Computed values

Calculations on a sheet of In2SeS (space group P63mc) (3 layers) with DFT-LDA (remark: doubtful) yield an ionization potential of 6.1 eV.
With DFT (PBEsol), we obtain for rhombohedral In4AlP3Sb2(11-20) (space group R3m, #160) (d_slab = 8.6 Å) a calculated smallest direct gap of 1.045 eV.
Calculations on tantalum incorporated on the molybdenum sublattice in alpha-sodium molybdate (substitution level 1/8) with DFT-LDA yield a net spin moment of the cell of 0.999 μB and a largest spin moment on one atom of 0.172 μB.
With DFT (PBEsol), we obtain for orthorhombic Sb3N5(001) (space group Cmcm, #63) (d_slab = 10.4 Å) an ionization potential of 5.8 eV.